Simulation summary

Compound & Space group & System & Functional & Remark & Result \\
\hline
tungsten tantalum oxide (WTaO$_{4}$) & P-42$_{1}$m, no. 113 & neutral V$_\text{O}$ (next to 2 Ta and 1 W), 24-atom cell & DFT-PBE & doubtful: the cell isn't fully relaxed & electronic density of states near the Fermi level (within about 0.4 eV) 0.383 states/eV per atom \\
intermetallic Fe$_{3}$Co$_{2}$Al & P4/mmm, no. 123 & - & DFT-PBEsol & - & electronic density of states near the Fermi level (within about 0.4 eV) 0.860 states/eV per atom; spin polarisation in the vicinity of the Fermi level -56.43 %; maximum atom-resolved spin moment 2.711 μ_B \\
CeCo2Si2 & I4/mmm & neutral Co-on-Ce antisite, 25-atom cell & DFT-PBEsol & - & electronic density of states near the Fermi level (within about 0.4 eV) 1.191 states/eV per atom \\
L10 NiFe & P4/mmm, no. 123 & Pt$_\text{Fe}$, 1 in 16 & DFT-r2SCAN & - & electronic density of states near the Fermi level (within about 0.4 eV) 0.555 states/eV per atom; spin polarisation in the vicinity of the Fermi level -54.28 %; total magnetic moment per cell 53.7 μ_B; maximum atom-resolved spin moment 2.965 μ_B \\
GeSi$_{2}$C$_{2}$Sn & Cm, no. 8 & - & DFT-r2SCAN & - & electronic density of states near the Fermi level (within about 0.4 eV) 0.054 states/eV per atom \\
cobalt nickel silicide (CoNi$_{3}$Si$_{8}$) & Cmmm, no. 65 & Ag$_\text{Ni}$ (site 1 of 2), 1 in 6 & DFT-r2SCAN & - & electronic density of states near the Fermi level (within about 0.4 eV) 0.232 states/eV per atom \\
CuAl7 & C2/m & neutral Cu-on-Al antisite (site 2 of 4), 32-atom cell & optB88-vdW & - & electronic density of states near the Fermi level (within about 0.4 eV) 0.364 states/eV per atom \\
L12-ordered CuPt$_{3}$ & - & - & DFT-PBE & - & electronic density of states near the Fermi level (within about 0.4 eV) 0.868 states/eV per atom \\
titanium cobalt silicide (TiCoSi) & P31m, no. 157 & - & DFT-PBEsol & - & electronic density of states near the Fermi level (within about 0.4 eV) 0.704 states/eV per atom \\
intermetallic NiAl$_{5}$ & Cmmm, no. 65 & neutral Al$_\text{Ni}$, 36-atom cell & DFT-PBE & - & electronic density of states near the Fermi level (within about 0.4 eV) 0.432 states/eV per atom \\
HfMoCN & P3m1, no. 156 & neutral V$_\text{Mo}$, 36-atom cell & DFT (LDA) & - & electronic density of states near the Fermi level (within about 0.4 eV) 0.386 states/eV per atom \\
TaMoS2Te2 & P-6m2 & neutral O interstitial, 24-atom cell & PBE+D3(BJ) & doubtful & electronic density of states near the Fermi level (within about 0.4 eV) 0.308 states/eV per atom \\
calcium cadmium bismuth fluoride (CaCdBiF) & P4/nmm, no. 129 & Te$_\text{Bi}$, 1 in 8 & DFT-PBEsol & - & electronic density of states near the Fermi level (within about 0.4 eV) 0.143 states/eV per atom \\
GaAlNAs & P3m1, no. 156 & - & DFT (LDA) & - & electronic density of states near the Fermi level (within about 0.4 eV) 0.103 states/eV per atom \\
MoSi7C8 & R3m & Ga substituting for Si (site 5 of 7), 14.3% Ga & WC & doubtful: the average over energy may be far from the value at the Fermi level itself, and can even change the other way & electronic density of states near the Fermi level (within about 0.4 eV) 0.113 states/eV per atom \\
C15 ZrZn$_{2}$ & - & neutral Zn$_\text{Zr}$, 24-atom cell & DFT-PBEsol & - & electronic density of states near the Fermi level (within about 0.4 eV) 0.770 states/eV per atom \\